First-principles data

tetragonal ZrNiAl₅ intermetallic [P4/mmm] | r²SCAN | perceptual lightness L* 76 | a* coordinate in CIELAB color space -1 | CIELAB b* 2 | CIELAB chroma C* 2
rhombohedral SrIrCu₂ intermetallic [R3m] | r²SCAN | perceptual lightness L* 75 | a* coordinate in CIELAB color space -2 | CIELAB b* -2 | CIELAB chroma C* 3
monoclinic La₃Zn₈Ga₃ intermetallic [C2/m] | r²SCAN | perceptual lightness L* 84 | a* coordinate in CIELAB color space 0.00 | CIELAB b* 2 | CIELAB chroma C* 2
tetragonal strontium nickel silver arsenide (Sr₂Ni₃AgAs₄) [P4̄m2] | r²SCAN | perceptual lightness L* 68 | a* coordinate in CIELAB color space 17 | CIELAB b* 16 | CIELAB chroma C* 23
rhombohedral SrNiZn₂ intermetallic [R3̄m] | r²SCAN | perceptual lightness L* 81 | a* coordinate in CIELAB color space -2 | CIELAB b* 0.00 | CIELAB chroma C* 2
monoclinic Sn₄SbTe₂S [P2/m] | r2SCAN+rVV10 | perceptual lightness L* 87 | a* coordinate in CIELAB color space 0.00 | CIELAB b* 0.00 | CIELAB chroma C* 0.00
ZrRhGa5 [P4/mmm] | r²SCAN | perceptual lightness L* 77 | a* coordinate in CIELAB color space 0.00 | CIELAB b* 0.00 | CIELAB chroma C* 1
hexagonal Ta₄SiC₂As [P6̄m2] | r²SCAN | perceptual lightness L* 79 | a* coordinate in CIELAB color space 4 | CIELAB b* 5 | CIELAB chroma C* 7
hexagonal ZrAu₂ intermetallic [P6/mmm] | r²SCAN | perceptual lightness L* 82 | a* coordinate in CIELAB color space -4 | CIELAB b* 4 | CIELAB chroma C* 6
orthorhombic neodymium platinum germanide (NdPtGe₂) [Immm] | r²SCAN | perceptual lightness L* 75 | a* coordinate in CIELAB color space -1 | CIELAB b* 0.00 | CIELAB chroma C* 1
tetragonal nickel tin antimonide (Ni₇SnSb₂) [I4/mmm] | r²SCAN | perceptual lightness L* 81 | a* coordinate in CIELAB color space 4 | CIELAB b* 11 | CIELAB chroma C* 11
tetragonal CaTi₄Rh₅ intermetallic [P4/mmm] | r²SCAN | perceptual lightness L* 72 | a* coordinate in CIELAB color space 1 | CIELAB b* -7 | CIELAB chroma C* 7
orthorhombic Y₆Ru₂Cu intermetallic [Immm] | r²SCAN | perceptual lightness L* 80 | a* coordinate in CIELAB color space -2 | CIELAB b* 0.00 | CIELAB chroma C* 2
monoclinic lanthanum antimonide (LaSb₃) [C2/m] | r2SCAN+rVV10 | perceptual lightness L* 79 | a* coordinate in CIELAB color space 1 | CIELAB b* -1 | CIELAB chroma C* 1
orthorhombic Sr₅YIn₆ intermetallic [Immm] | r²SCAN | perceptual lightness L* 81 | a* coordinate in CIELAB color space 1 | CIELAB b* -1 | CIELAB chroma C* 1
hexagonal CaRh₃ZnGa intermetallic [P6̄m2] | r²SCAN | perceptual lightness L* 84 | a* coordinate in CIELAB color space 1 | CIELAB b* 7 | CIELAB chroma C* 7